Crystal & Symmetry & System & Method & Remark & Semi-local DFT electron affinity (EA) [eV] & Ionization potential (semilocal DFT) [eV] & lab value \\
\hline
rhombohedral CaBiO$_{3}$(11$\bar{2}$0) surface & R3 & - & r2SCAN+rVV10 & - & 3.80 & 5.85 & - \\
tetragonal GaAlSb$_{2}$(100) surface & P$\bar{4}$m2 & - & r2SCAN+rVV10 & - & 4.12 & 4.86 & - \\
rhombohedral Y$_{6}$WO$_{12}$(0001) surface & R$\bar{3}$ & - & r2SCAN+rVV10 & - & 2.91 & 6.36 & - \\
monoclinic Cu$_{2}$ZnSiSe$_{2}$S$_{2}$(100) surface & C2 & - & r2SCAN+rVV10 & - & 3.47 & 4.74 & - \\
ordered In$_{0.5}$Ga$_{0.5}$AlO$_3$(100) surface & C2/c & - & r2SCAN+rVV10 & - & 5.85 & 8.34 & - \\
monoclinic BaC$_{2}$O$_{2}$N$_{4}$·3H$_{2}$O(100) surface & P2$_{1}$/c & - & r2SCAN+rVV10 & about 0.7 eV more on a face of like energy & 1.51 & 6.30 & - \\
rhombohedral Ho$_{6}$WO$_{12}$(0001) surface & R$\bar{3}$ & - & DFT-r2SCAN & 4f levels left out & 3.01 & 6.39 & - \\
cubic Ni$_{4}$TiGeO$_{8}$(100) surface & F$\bar{4}$3m & - & r2SCAN+U+rVV10 & about 0.8 eV less on a face of like energy & 4.31 & 7.43 & - \\
alpha-cristobalite SiO$_{2}$(101) surface & P4$_{1}$2$_{1}$2 & - & r2SCAN+rVV10 & about 0.7 eV more on a face of like energy & 2.31 & 8.66 & SiO2 (amorphous): electron affinity 0.9 eV (298 K), ionisation energy 9.4 eV \\
CdSiN2 & Pna21 & (100) surface & r2SCAN+rVV10 & - & 3.58 & 5.58 & - \\
monoclinic MgZn$_{2}$Se$_{3}$(010) surface & Cc & - & r2SCAN+rVV10 & - & 3.85 & 6.16 & - \\
CaNb2O6 & Fm-3m & (110) surface & r2SCAN+rVV10 & about 1.3 eV less on a face of like energy; a learned potential puts a cut that couldn't be used 0.21 J/m² lower; the crystal distorts in a learned potential & 5.32 & 7.29 & - \\